DFT results

Calculations on the reaction SiH2Cl2(g) → SiH2Cl* + Cl* (dissociative adsorption) at the two atoms of one dimer (bare Si and bare Si) on hydrogen-covered Si(001)-(2×1) surface, apart from the reaction site, with one tin atom in the nearest equivalent top-layer site that has no bond to the reaction site (periodic surface cell, 2.36 nm²) with transition-state theory on r²SCAN+rVV10 (remark: this method missed its lab check on barriers) yield a lg(r/s⁻¹) per free surface site, gas → TS, 1 Torr, 400 °C of 3.2, a lg(r/s⁻¹) per free surface site, gas → TS, 1 Torr, 600 °C of 2.8, a lg(r/s⁻¹) per free surface site, gas → TS, 1 Torr, 800 °C of 2.6, a lg(r/s⁻¹) per free surface site, gas → TS, 1 Torr, 1000 °C of 2.5, a base-10 logarithm of the rate constant (s⁻¹) at 400 °C, with the adsorbed state as the initial state of 11.5 and a base-10 logarithm of the rate constant (s⁻¹) at 600 °C, with the adsorbed state as the initial state of 11.5.

Calculations on the reaction MoH2Cp2* → MoH2(cyclo[CCHCHCHCH])(Cp)* + H* on Si-terminated tetragonal MoSi2(112) precovered with 15.7 Si per nm² (cell cross-section 1.65 nm^2) with harmonic transition-state theory on optB88-vdW//rev-vdW-DF2 (remark: the same calculation in rev-vdW-DF2 missed its lab check on clean surfaces' barriers; the surface itself rearranges; the layer rearranges into a lower form than its reference; an adsorbed state may be short-lived; the barrier may be far too high, as the path may not begin at the reactant's lowest pose; the search may have missed a lower arrangement of the layer; the layer is metastable; may be too fast, as any rise to the separated fragments isn't counted) yield a log10 of the forward rate constant in s⁻¹ at 200 °C of -11.8, a log10 of the forward rate constant in s⁻¹ at 300 °C of -7.4 and a log10 of the forward rate constant in s⁻¹ at 400 °C of -4.2.

Calculations on the gas-phase ion-pair formation e⁻ + Cu(acac)(CO) → Cu(CO)⁺ + acac⁻ + e⁻ (acac: acetylacetonato) with ωB97M-V//ωB97X-D3(BJ) (remark: not checked against measurements) yield a thermochemical threshold Eth(0 K) of 8.20 eV.

Calculations on the gas-phase reaction Si(OCH3)3(CH2CH2CH3) + SiF(OSiH3)3 → SiF(OCH3)2(CH2CH2CH3) + Si(OCH3)(OSiH3)3 (second reactant: a molecular model of a fluoride; surface modeled: silica) with ωB97X-D3(BJ) yield a length of the newly formed Si–F bond in the first product of 1.61 Å, a MBO of the newly formed Si–F bond in product 1 of 1.10, a first product's Hirshfeld charge on silicon of 0.52 e, a new Si–O bond length in the second product of 1.62 Å, a MBO of the newly formed Si–O bond in product 2 of 1.24 and a Hirshfeld partial charge on Si at the reaction center of the second product of 0.60 e.

With harmonic transition-state theory on RPBE//rev-vdW-DF2, we obtain for the reaction TiF4* + Si* → TiF3* + SiF* on Si-terminated C49-TiSi2(021) (axes a < c < b) (remark: DFT didn't follow the whole path) a log10 of the forward rate constant in s⁻¹ at 200 °C, per site at unit coverages of 3.8, a log10 of the forward rate constant in s⁻¹ at 300 °C, per site at unit coverages of 5.2 and a log10 of the forward rate constant in s⁻¹ at 400 °C, per site at unit coverages of 6.1.

With r2SCAN, we obtain for an H atom (neighbours Zn at 1.79 Å (which has 3 O), In at 1.98 Å (5 O), In at 2.02 Å (5 O); nearest O at 2.46 and 2.47 Å; H at 2.19 Å) at an O vacancy holding two H (charge 0; as two H on metals; the missing O was bonded to 3 In and 1 Zn; nearest metals Zn at 1.9 Å, In at 2.1 Å, In at 2.2 Å, In at 2.7 Å and Zn at 3.2 Å) in amorphous In-Zn oxide (In:Zn = 1:1) (remark: such values missed their lab check, which had only other elements; a learned potential made the glass; the sign means little, as η is near 1) a quadrupolar coupling C_Q(²H) of 0.038 MHz and an asymmetry parameter η of the electric field gradient tensor of 0.96.

Calculations on the reaction O-H* + Y(MeCp)3 → O-Y(MeCp)2* + MeCpH (first ligand exchange) on α-cristobalite SiO2(101) with 4.9 single silanols per nm² (1.63 nm² cell) with transition-state theory on HSE06-D3(BJ)//r²SCAN+rVV10 (remark: r2SCAN+rVV10 missed its lab check on barriers) yield a base-10 logarithm of the rate constant (s⁻¹) at 100 °C, with the adsorbed state as the initial state of 5.9, a base-10 logarithm of the rate constant (s⁻¹) at 200 °C, with the adsorbed state as the initial state of 7.4, a base-10 logarithm of the rate constant (s⁻¹) at 300 °C, with the adsorbed state as the initial state of 8.3 and a base-10 logarithm of the rate constant (s⁻¹) at 400 °C, with the adsorbed state as the initial state of 8.9.

With r²SCAN with HSE06 band edges, we obtain for C replacing N in Al7GaN8 (Cm) (ordered alloy, lattice site 2a, coordination shell Al ×3, Ga ×1 at avg. 1.91 Å, best-case growth for forming this defect, Δμ(C) = 0 eV, Δμ(N) = -1.3 eV w.r.t. the pure elements) (remark: not checked against measurements) a defect formation energy E^f for a mid-gap Fermi level of 2.68 eV.

Calculations on an O atom (bonded to 1 In and 2 Ga; 3.49 Å from the defect) at an O vacancy holding two H (charge +2; as one H on metal and a hydroxyl; the missing O was bonded to 1 Ga and 3 Zn; nearest metals Ga at 1.7 Å, Zn at 2.1 Å, Zn at 2.2 Å, Zn at 2.7 Å and Ga at 3.0 Å) in amorphous In-Ga-Zn oxide (In:Ga:Zn = 1:3:2) with r2SCAN (remark: not checked against measurements; a learned potential made the glass; includes a lasting rearrangement of the glass; without the cell's charged background, about 0.2 eV higher per unit of positive charge; with the core hole its sign may differ) yield an initial-state chemical shift of the O 1s binding energy from its mean in the defect-free film of 0.28 eV and an initial-state O 1s core-level binding energy shift relative to the same atom in the defect-free structure of -0.07 eV.

With r2SCAN, we obtain for W (Im-3m) (compression ∥ [100], all other σij = 0) a W–W bond length (most elongated bond, 0% compressive strain) of 3.167 Å, a W–W bond length (most elongated bond, 0.8% compressive strain) of 3.174 Å, a W–W bond length (most elongated bond, 2% compressive strain) of 3.184 Å, a W–W bond length (most elongated bond, 4% compressive strain) of 3.202 Å, a W–W bond length (most elongated bond, 6% compressive strain) of 3.223 Å and a W–W bond length (most elongated bond, 8% compressive strain) of 3.245 Å.

Calculations on Br at a substitutional site in Si-I with G0W0@r²SCAN + r²SCAN relaxation energies (remark: a charge may not be stable; not converged with the cell's size; not checked against measurements) yield an E(2+/1+) - E_VBM of 0.35 eV.

Calculations on TS3 (SiH3-SnH3 + HF, Si–Sn cleavage path, SiGeSn cluster model, aq.) (3 further explicit waters, etchant at 1 mol/L, associative path; at this point: 2 H transfers) with ωB97M-V/SMD//B3LYP-D4 yield a partial charge on the central Si from IAO population analysis of 1.08 e and an IAO atomic charge on the departing Sn atom of 0.11 e.

Calculations on near-interfacial oxygen vacancy in the SiO2/GaN(1-100) system (at a depth of 0.7 Å in amorphous SiO2 from interface 2, with 1 Ga and 1 Si nearest neighbors) with HSE06 (remark: one site in one model; a metastable level; not converged with the cell's size; this method missed its lab check; includes rebonding) yield an ET,vert(+2→+1) − EV(GaN) of 3.11 eV, an energy gained by relaxing the defect in charge state +1 from the geometry of charge state +2 of 1.23 eV, an ET,vert(+1→+2) − EV(GaN) of 0.62 eV, an energy gained by relaxing the defect in charge state +2 from the geometry of charge state +1 of 1.25 eV and a configuration coordinate displacement ΔQ for the +2/+1 transition of 4.1 amu^½ Å.

Calculations on loss of one Cl atom from adsorbed SiHCl3 to the surface, forming SiHCl2* and Cl*, on Si-terminated NiSi2(111) with RPBE//rev-vdW-DF2 (remark: the reactant is unbound in this method, so this means little) yield an energy barrier for the surface reaction from the adsorbed initial state of 0.87 eV.

With RPBE on rescaled r²SCAN geometries, we obtain for a free-standing 1.21 nm diameter [2-1-10] nanowire of MoP (P-6m2) (26 atoms per repeat, as Mo13P13) (remark: functionals differ widely on its moments) a maximum atomic magnetic moment of 0.56 μ_B, a minimum local magnetic moment (negative if antiparallel to the largest) of -0.44 μ_B and a Σμ_i over all atoms in the 26-atom cell of 1.28 μ_B.

Calculations on the reaction cyclo[CH2CHCHCHCHCH]* → C6H6* + H* on Si-terminated Mo5Si3(110) with rev-vdW-DF2 (remark: this method missed its lab check) yield an energy barrier for the surface reaction from the adsorbed initial state of 0.85 eV.